DFT results

crystal	symmetry	system	functional	remark	result	experimental value
ordered Hg₀.₂₅Zn₀.₇₅Se₀.₇₅Te₀.₂₅	P3m1	-	PET-MAD-S 1.6 (machine-learned potential)	-	formation energy per atom -0.61 eV atom⁻¹	-
ordered Sr₀.₅Ca₀.₅Bi₂O₄	Cm	(100) in-plane biaxial strain of -1.2%	r2SCAN+D4	-	volume 17.3 Å³ per atom	-
Zn2SiO4	I-42m	-	vdW-DF	-	Debye temperature (elastic) 415.8 K	Zn2SiO4 (willemite, R-3): Debye temperature = 815 K (298 K, calorimetric, effective value from room-temperature heat capacity)
scandium sesquitelluride	C2/c	-	r2SCAN	-	density 5.165 g/cm³; mean distance to the closest neighbouring atom 2.903 Å; a 7.259 Å; cell length b 12.44 Å; c lattice constant 7.143 Å; conventional-cell β 109.6 deg	Sc2Te3 (hexagonal): density = 5.29 g/cm³ (298 K)
BiInS₂	R3m	-	r2SCAN	-	volume 27.6 Å³ per atom	-
Sr₃S₂Se	P-3m1	-	PET-OMat-S (machine-learned potential)	-	B0 45 GPa	-
silicon monotelluride	Cmc2₁	-	HSE06	-	calculated bandgap energy 1.02 eV	SiTe (amorphous): optical gap = 1.24 eV (mobility edge to mobility edge transition, pump-probe reflectivity)
Sr₂RuH₆	Fm-3m	(001) in-plane biaxial strain of +3%	r2SCAN	-	static εr 10.7	-
Bi₂ZrO₅	Cmc2₁	-	PBEsol	-	calculated bandgap energy 2.64 eV	-
Nb₃Ir₂NiZnAl₂	Amm2	-	r2SCAN	doubtful	λe-ph 0.747	-
AgPN₂	I-42d	at 12 GPa	ωB97X	-	calculated bandgap energy 8.81 eV	-
ordered P₂Se₀.₅S₀.₅	P-1	-	HSE06+D3(BJ)	-	formation energy per atom -0.02 eV atom⁻¹	-